- CsRbBi3 in Fmmm: optB86b-vdW calculated bandgap energy 0.0 eV
- LiNbRuSi in F-43m: PBEsol K_0 194 GPa
- zinc blende cobalt mononitride, -1% (110) biaxial strain: r2SCAN density of states N(E) averaged over approximately E_F ± 0.2 eV 0.710 states/eV per atom, mean magnitude of the group velocity on the Fermi surface 5.017 10⁵ m/s, total energy per atom referenced to zero strain 1.500 meV per atom, avg. in-plane stress (+ = tension) -2.562 GPa
- Hf2VPb in P4/mmm: r2SCAN R(589 nm) 47.42 %, RI at 193 nm 1.134, Im(ñ) at 193 nm 2.282